Calculated properties

monoclinic CaSr₃Sb₄N₄ [Cm, no. 8] / PET-OMAD-S (machine-learned potential) / bulk modulus 49 GPa
HfCo2Ga [Fm-3m], -3% uniaxial strain along [111] / revTPSS / net moment 0.25 μB/atom; vs expt.: unstrained HfCo2Ga (L2_1, Fm-3m): saturation moment per atom = 0.135 μB
EuGe2 [I4/mmm] / GGA-PBEsol (remark: without LO-TO splitting) / top optical phonon 236 cm-1
CoNi3 [I4/mmm] / GGA-PBEsol / energy of formation 0.00 eV/atom
orthorhombic Al₄NAs₃ [Amm2, no. 38] / r²SCAN / lowest optical phonon at the zone centre (negative if imaginary) 62.88 cm⁻¹
MgFeO2 [I41/amd] / OFR2 / net moment 1.00 μB/atom
rhombohedral InSrB₂O₆ [R3̄, no. 148] / r²SCAN / lowest optical phonon at the zone centre (negative if imaginary) 112.6 cm⁻¹
monoclinic NaSbO₂ [C2/c, no. 15] / PBEsol+D3(BJ) (remark: doubtful: it includes the strain energy of another functional's geometry) / energy of formation -1.62 eV/atom
orthorhombic Na₄Au₂PBi [Amm2, no. 38] / HISS / transverse speed of sound in a polycrystal 1.529 km/s / elastic Debye temperature 174.7 K
tetragonal MgCaK₂P₂ [P4̄m2, no. 115] / PET-MAD-S 1.6 (machine-learned potential) / lowest optical phonon at the zone centre (negative if imaginary) 84.72 cm⁻¹
palmierite-type Nb₂Ba₃O₈ / r²SCAN / mean electronic relative permittivity 3.560 / long-wavelength refractive index (mean over directions) 1.887 / birefringence (extraordinary less ordinary index) 0.031
tetragonal AlHg₂CuSe₄ [I4̄2m, no. 121] / PET-OMat-S (machine-learned potential) / lowest optical phonon at the zone centre (negative if imaginary) 29.47 cm⁻¹
monoclinic Sc₆Si₂Te₃Se [C2, no. 5] / GGA-PBEsol (remark: doubtful: it relaxed to a cell whose proportions differ from the given one's by over 8%) / energy of formation -1.16 eV/atom
NiAu2Ag [Cm] / GGA-PBEsol / volume 15.3 Å³/atom
cubic AlCoIrZr [F4̄3m, no. 216] / PET-OMat-S (machine-learned potential) / shear modulus (Hill average) 60.55 GPa / Young's modulus (Hill average) 163.5 GPa / elastic constant C11 233.9 GPa / elastic constant C12 155.1 GPa / elastic constant C44 80.77 GPa / Poisson's ratio (Hill average) 0.350
monoclinic PtHfS₂Se₂ [C2/m, no. 12] / r2SCAN+rVV10 / energy of formation -1.03 eV/atom